Computed values

[RPBE] tetragonal-phase MoSi2(110) / TiN(111) (Ti-terminated) coincidence interface containing interstitial F, areal solute density 1/0.71 nm⁻², commensurate 4:9 surface cells, θ = 0.1°, ε(TiN) = 0.9%, 0.6% (remark: not checked against measurements; an idealized interface, with no sites tried inside the TiN): minimum segregation energy over all sites, referenced to an interstitial site in bulk MoSi2 (negative = attractive) = -3.93 eV
[r²SCAN] O interstitial at the (211) twin boundary of C11b-type MoSi2, Γ = 1/0.85 atoms/nm² (remark: not checked against measurements): minimum segregation energy over all sites, referenced to an interstitial site in bulk MoSi2 (negative = attractive) = -2.21 eV